HSE06 predicts that Ni on C's site in C in Fd-3m (charge +1, spin 1/2, about C2v symmetry, nucleus: Ni with 4 C at 1.75 to 1.78 Å, part of the defect and with the most spin) (remark: not checked against measurements) has a CQ(⁶¹Ni) of -62.1 MHz and an asymmetry of the EFG tensor of 0.40.

PBEsol on HSE06 geometries gives the Zn_Si–Ni_i complex in diamond cubic Si (charge 0, spin 1, about C3v symmetry, nucleus: Ni with 1 Zn at 2.30 Å and 6 Si at 2.48 to 2.59 Å, part of the defect and with the most spin) (remark: not checked against measurements; the ground state is unsure) a CQ(⁶¹Ni) of 7.01 MHz.

HSE06 predicts that Ni on Y's site in cubic Y2O3 in Ia-3 (charge -2, spin 1/2, on the Y site with 6 O at a mean 2.28 Å, about C1 symmetry, nucleus: Ni with 3 O at 2.01 to 2.06 Å, part of the defect and with the most spin) (remark: not checked against measurements) has a CQ(⁶¹Ni) of 34.3 MHz and an asymmetry of the EFG tensor of 0.74.

PBEsol on HSE06 geometries gives Ni on Al's site in alpha-Al2O3 in R-3c (charge -1, spin 1, about C3 symmetry, nucleus: Ni with 6 O at 1.98 to 2.07 Å, part of the defect and with the most spin) (remark: not checked against measurements) a CQ(⁶¹Ni) of -0.98 MHz.